With phonons at Γ and the response to a field (r2SCAN), we obtain for InGa12AlN14 (R3) a DC dielectric constant specified in the AMSET settings of 10.0 and an effective polar phonon energy of 89 meV. With r²SCAN, we obtain for the (101) face of Ta5W4B2 (P4/mbm) a work function of 4.31 eV. Calculations on RbBiO3 (Fd-3m) with r²SCAN yield a bulk elastic modulus of 92 GPa. In the lab, GaS (P63/mmc) shows a bulk modulus of 37 GPa. Calculations on GaS (P-3m1) with r²SCAN yield a bulk elastic modulus of 24 GPa. With Boltzmann equation in the hybrid HSE06, we obtain for Cs3AsTe3 (R3m) (temperature: 300) a mean phonon thermal conductivity at 300 K from Boltzmann transport with the HSE06 hybrid functional of 0.25 W/m·K, a lowest directional lattice thermal conductivity at 300 K from the Boltzmann transport equation with HSE06 of 0.16 W/m·K, a HSE06 Boltzmann-transport lattice thermal conductivity anisotropy (highest/lowest direction) at 300 K of 2.62, a mean ratio of phonon linewidth to phonon frequency at 300 K from the Boltzmann equation with HSE06 force constants of 6.61 % and a wave-like tunneling fraction of κ_L at 300 K from the Boltzmann transport equation with HSE06 of 22.99 %. Calculations on ScS (P63/mmc) (spin-orbit: if heavy) with phonons alone in r2SCAN, at 300 K yield an intrinsic (phonon-limited) resistivity ρ_e-ph at T = 300 K (r²SCAN plus SOC correction, if any) of 26.81 uOhm cm and an electron λ_mfp (300 K, r2SCAN, any SOC correction applied) of 5.9 nm. With r2SCAN+U, we obtain for Mn2HF3 (P42/m) a bulk elastic modulus of 78 GPa. With r2SCAN+U, we obtain for HoRhO3 (P21/m) a ρ of 8.52 g/cc and an E_compound − E_competing phases of 51 meV atom⁻¹.